Simulation summary

| Formula | Symmetry | Case | Theory | Remark | Result |
|---|---|---|---|---|---|
| tungsten-doped In2O3 (Ia-3) with [W_In] = 1.9×10²¹ cm⁻³ (6.25% of that sublattice) | - | periodic array of neutral dopants, site beside 6 O, at the undoped r2SCAN lattice, site symmetry 2, no spin-orbit coupling | r²SCAN | the same calculation in HSE06 missed its lab check; another form is close in energy, and other methods may prefer it | rise of the absorption edge (undoped host with as many electrons in rigid bands) 1.716 eV; optical effective mass (undoped host with as many electrons in rigid bands) 0.463 m_e; unscreened plasma energy (undoped host with as many electrons in rigid bands) 2.38 eV |
| BN | F-43m | N_{i}, charge -1, D2d symmetry, local vibrational mode: the 2nd highest of 2, degenerate | PBEsol at r²SCAN's lattice | - | harmonic wavenumber 1495 cm-1 |
| aqueous [Ce(NO3)(OH)(H2O)6]⁺ ion | - | distorted tricapped trigonal prismatic, doublet, ligand bound by 2 O; ligand, in any protonation state: nitrate | ωB97M-V/SMD//B3LYP-D4 with no outer waters | - | HOMO energy -8.574 eV; LUMO energy (may be a diffuse state) 0.336 eV; continuum solvation energy -411.7 kJ/mol; dipole moment (about the center of mass) 11.51 D |
| aqueous cleavage of the Si-H bond of SiH(SiH3)2-H (a cluster model of silicon) by two HF | - | 3 further explicit waters, etchant at 1 mol/L, its parts already together, associative path | ωB97M-V/SMD//B3LYP-D4 | this method missed its lab check | electronic energy of the reactant complex relative to the separated reactants -20.2 kJ/mol; electronic energy of the first transition state relative to the separated reactants (Si-F forms and 4 H transfers) 40.7 kJ/mol; electronic energy of the intermediate relative to the separated reactants (adduct) 38.8 kJ/mol; electronic energy of the second transition state relative to the separated reactants (Si-H breaks and H transfer) 44.3 kJ/mol; electronic energy of the product complex relative to the separated reactants -65.2 kJ/mol |
| acetylacetone (enol) adsorbed on amorphous SiO2 with 4.1 OH per nm² | - | coverage 0.69 per nm², intact | RPA+rSE@PBEsol//r²SCAN+rVV10 | the same calculation in CCSD(T)-corrected RPA+rSE missed its lab check; one small patch, and a learned potential made the glass; the surface is metastable, as it has a lower form | adsorption energy (negative if bound) -1.10 eV |
| the gas-phase dissociation IrMe(CO)2 → Ir(CO)2 + CH3 | - | - | PBE0-D3(BJ)//ωB97X-D3(BJ) | not checked against measurements | bond dissociation energy at 0 K 2.39 eV |
| Ir substituting for one Al atom at a depth of 4.9 Å in Al/Sc-terminated Al3Sc(111) | - | - | rev-vdW-DF2 | this method missed its lab check on pure metals | substitution energy (Ir taken from solid Ir, Al returned to solid Al) -0.91 eV |
| inward diffusion of H at the ferromagnetic Co(0001) surface | - | 2.1 H atoms/nm², from its most stable site up to 2.15 Å deep to that 2.15 to 4.3 Å deep | RPBE on rescaled rev-vdW-DF2 geometries | - | overall barrier (without zero-point energy) 0.49 eV |
| dissociative electron capture by gaseous RuI2(CO)2 to give RuI(CO)2 + I⁻ | - | - | r²SCAN-D4//ωB97X-D3(BJ) | not checked against measurements | thermochemical threshold energy at 0 K -0.78 eV |
| Cr single atom on pristine 1H-phase MoS2 monolayer, free-standing | - | where it lands, in a periodic sheet of 81 atoms | HSE06+rVV10 on r²SCAN+rVV10 geometries | - | highest filled level relative to the vacuum (on the atom's side) -4.35 eV; lowest empty level relative to the vacuum (on the atom's side) -3.94 eV |
| solid Zn(tmeda)(C3H9SiTe)2 (C3H9SiTe has SMILES C[Si](C)(C)[Te-]) | - | molecular crystal, space group P21/c, 4 formula units per primitive cell, an ordered model of a disordered crystal | r²SCAN+rVV10//rev-vdW-DF2 | the same calculation in rev-vdW-DF2 missed its lab check on differences between like compounds | static sublimation energy (no vibrations) 141.8 kJ/mol; sublimation enthalpy at 298 K (estimated as the static energy minus 2RT) 136.9 kJ/mol |
| loss of one H atom from adsorbed CH3CH2NHCH3 to the Ru(10-15) surface, leaving CH3CHNHCH3* and H* | - | - | rev-vdW-DF2 | - | C-H distance in the transition state (breaking bond) 1.48 Å; magnitude of the transition state's imaginary frequency (rigid slab) 860 cm-1; net Bader charge on the adsorbate in the transition state -0.01 e; zero-point correction to the forward barrier -0.17 eV |
| gas-phase dissociation Si(OH)(OEt)2⁺ → Si(OEt)2⁺ + OH | - | - | ωB97M-V//ωB97X-D3(BJ) | not checked against measurements | dissociation energy at 0 K 5.64 eV |
| bare RuAl(110) | - | surface Ru atom (bonded to 6 Al and 4 Ru, and to F of the adsorbate; level with the adsorbate-free surface's top heavy atom) beside reacted ClF3 (split into Cl (on Al and Ru), F (on Al and Ru) and 2 × F (on Al)), coverage 1.00 per nm² | r²SCAN ΔSCF on r²SCAN+rVV10 geometries | its lab check passed, but had no case like this; other products may be lower | core-level Ru 3d5/2 binding-energy shift (relative to the substrate's own line) -0.19 eV; initial-state part of the Ru 3d5/2 shift (relative to the substrate's own line) -0.06 eV; final-state (screening) part of the Ru 3d5/2 shift (relative to the substrate's own line) -0.13 eV |
| the reaction TiNI3* → TiNI2* + I* on N/Ti-terminated TiN(100) | - | - | rev-vdW-DF2 | - | Ti-I distance in the transition state (breaking bond) 4.34 Å; magnitude of the transition state's imaginary frequency (rigid slab) 5 cm-1; net Bader charge on the adsorbate in the transition state -1.16 e; zero-point correction to the forward barrier 0.00 eV |
| a-In–Ga–Zn–O with cation ratio In:Ga:Zn = 1:4:1 | - | O atom (bonded to 3 Ga at 1.83 to 1.99 Å), defect-free, quenched sample 1 | r²SCAN | such values missed their lab check; a learned potential made the glass | quadrupole coupling C_Q of ¹⁷O 5.44 MHz; field-gradient asymmetry η 0.30 |
| the reaction AlHCl2* → AlHCl* + Cl* on Al-terminated γ-TiAl(110) | - | - | harmonic transition-state theory on r²SCAN+rVV10//rev-vdW-DF2 | the same calculation in rev-vdW-DF2 missed its lab check on barriers; the slab's lower magnetic state isn't used | log10 of the forward rate constant in s⁻¹ (200 °C) 8.3; log10 of the forward rate constant in s⁻¹ (300 °C) 9.1; log10 of the forward rate constant in s⁻¹ (400 °C) 9.7; log10 of the backward rate constant in s⁻¹ (300 °C, per site at unit coverages) 11.6; log10 of the reaction probability per collision from the gas (300 °C) 0.0 |
| aminated monoclinic HfO2(001), with 3.8 bridging NH2 and 3.8 bridging OH per nm² | - | etch step *Hf + *OH + HF(g) + NH3(g) → *Hf-F + H2O(g) + NH3(g) (HF turning OH into H2O, with NH3 as the proton's relay), 1.06 nm² cell | rev-vdW-DF2//r²SCAN+rVV10 | not checked against measurements; other bonds change too; the surface is metastable, as it has a lower form | reaction energy (from the separated reactants to the separated products) -0.28 eV; reaction energy (from the separated reactants to the adsorbed products, before desorption) -1.61 eV; desorption energy of both gaseous products 1.33 eV |
| (2×1)-reconstructed Si(100) carrying one H on every dimer atom | - | etch step (*Ge)2(*GeH)SiH + H(g) → (*Ge)(*GeH)SiH2 + *Ge• (H• breaking the Si-Ge back bond, from the Si side; Ge in place of three of the site's Si neighbours), 1.18 nm² cell | RPBE//r²SCAN+rVV10 | not checked against measurements | reaction energy (from the separated reactants to the product) -1.08 eV |
| two H trapped at one O vacancy in amorphous In–Zn–O with an In:Zn cation ratio of 1:2 | - | mean over sites | HISS + transition-state theory with r²SCAN prefactors | a learned potential made the glass; not checked against measurements; a larger cell would probably lower r2SCAN's barrier at some sites | log10 of the lowest-barrier hop's rate per second (charge 0, from two H on metals to one H on metal and a hydroxyl, at 100 °C) -4.1; log10 of the lowest-barrier hop's rate per second (charge 0, from two H on metals to one H on metal and a hydroxyl, at 250 °C) 0.7; log10 of the lowest-barrier hop's rate per second (charge 0, from two H on metals to one H on metal and a hydroxyl, at 400 °C) 3.5 |
| the gas-phase protolysis Rh(CH2CHCHCH2)Cp + N2H4 → Rh(CH2CHCHCH2)(NH2NH) + CpH | - | - | PW6B95-D3(BJ)//ωB97X-D3(BJ) | the same calculation in ωB97M-V missed its lab check on activation energies | activation enthalpy at 298 K (from separated reactants, singlet path) 144.6 kJ/mol |
| initially bare amorphous Al2O3, after adsorbing 14.4 HCl per nm² | - | removal of one surface atom as AlCl3(g), 1.11 nm² cell | HSE06//r²SCAN+rVV10 | not checked against measurements; a rebuilt layer, which a real surface needn't reach; an upper bound; one patch of a glass that a learned potential made | removal energy (at the easiest site found, with any ligands taken from the surface) 1.02 eV |
| dissociative electron capture by gaseous TeHI to give TeI + H⁻ | - | - | CCSD(T)//ωB97X-D3(BJ) | not checked against measurements | thermochemical threshold energy at 0 K 1.79 eV |
| clean Pd(111) | - | N atom (in C2H6N; bonded to 2 C, and to 2 Pd of the surface) of the adsorbed product of the step SiMe3(NMe2) → SiMe3* + NMe2*, coverage 0.95 per nm² | RPBE ΔSCF on r²SCAN+rVV10 geometries | its lab check passed, but had no case like this; the product may have lower forms | core-level N 1s binding energy (from the Fermi level, calibrated to one measured line) 398.01 eV |
| ScSi | Cmcm | Si_{i} | PBEsol | the same calculation in r2SCAN missed its lab check on diffusion in compounds; a lower path may exist | migration barrier (along b) 2.02 eV; activation energy of diffusion, formation plus migration (along b, stoichiometric crystal at 300 °C) 4.97 eV |
| a-In–Ga–Zn–O with cation ratio In:Ga:Zn = 1:1:2 | - | Zn atom (with a share of the trapped electrons; neighbours O at 2.01, 2.15 and 2.22 Å; nearest metal Ga at 2.45 Å; 1.81 Å from the defect) at an O vacancy (charge 0; the missing O was bonded to 1 In, 1 Ga and 2 Zn; nearest metals Zn at 1.8 Å, Ga at 2.1 Å, In at 2.5 Å, Zn at 2.6 Å and Zn at 2.9 Å) | HSE06 ΔSCF on r²SCAN geometries | not checked against measurements; a learned potential made the glass | core-level Zn 2p binding-energy shift (relative to its element's mean in the defect-free film) 0.23 eV |
| β-Ga2O3 | - | Cu_{i} | r²SCAN | the spin is unsure; a lower state may be missing | unpaired electrons (charge +3) 2; unpaired electrons (charge +2) 1; unpaired electrons (charge +1) 0.0; local moment on the Cu atom (charge +3, in its PAW sphere) 0.91 μB; local moment on the Cu atom (charge +2, in its PAW sphere) 0.59 μB |
| 4H-SiC | P63mc | La on C's site, on the 2b site with 4 Si neighbours at a mean 1.88 Å | r²SCAN | - | distance from the La atom to its nearest neighbour, Si (charge +4) 2.62 Å; displacement of the La atom from the lattice site (charge +4) 0.54 Å; distance from the La atom to its nearest neighbour, Si (charge 0) 2.62 Å; displacement of the La atom from the lattice site (charge 0) 0.69 Å; distance from the La atom to its nearest neighbour, Si (charge -1) 2.62 Å; displacement of the La atom from the lattice site (charge -1) 0.67 Å |
| surface reaction cyclo[CH(SiCl)CHCHCHCH]* → (C5H5)* + SiCl* over the Co/Si-terminated (100) plane of CoSi | - | - | r²SCAN+rVV10//rev-vdW-DF2 | not checked against measurements; the slab's lower magnetic state isn't used | reaction energy (each species adsorbed separately) 0.34 eV |
| breaking of the Ge-Sn bond in a cluster model of GeSn, GeH3-SnH3, on reaction with F⁻ in the aqueous phase | - | 3 further explicit waters, etchant at 1 mol/L, direct path with no adduct | ωB97M-V/C-PCM//B3LYP-D4 | this method missed its lab check | Gibbs energy of the reactant complex relative to the separated reactants (25 °C) 44.8 kJ/mol; Gibbs energy of the first transition state relative to the separated reactants (Ge-F forms, Ge-O forms and Ge-Sn breaks, 25 °C) 105.3 kJ/mol; Gibbs energy of the intermediate relative to the separated reactants (with the bond broken and a new group on the center, 25 °C) 87.6 kJ/mol; Gibbs energy of the second transition state relative to the separated reactants (H transfer, 25 °C) 131.4 kJ/mol; Gibbs energy of the product complex relative to the separated reactants (25 °C) 78.3 kJ/mol |
| aqueous conversion of [Ta(C6H4O2)2(OH)(H2O)2] (pentagonal bipyramidal, singlet, ligand bound by 4 phenolic O) to [Ta(C6H4O2)2(OH)(H2O)] (octahedral, singlet, ligand bound by 4 phenolic O) | - | balanced by liquid water; ligand, in any protonation state: catecholate | LC-ωPBE-D3(BJ)/SMD//B3LYP-D4 with no outer waters | not checked against measurements | standard Gibbs energy change at 25 °C -8.5 kJ/mol |
| Si(C2H3O2)2(OH)3⁻ (aq) | - | trigonal bipyramidal, singlet, ligand bound by 2 carboxyl O; ligand, in any protonation state: acetate | ωB97M-V/SMD//B3LYP-D4 with no outer waters | - | intrinsic atomic orbital charge on Si 1.86 e; mean intrinsic atomic orbital charge per acetate ligand -0.60 e; mean intrinsic atomic orbital charge per hydroxide ligand -0.55 e; intrinsic atomic orbital charge on the most positive H 0.406 e |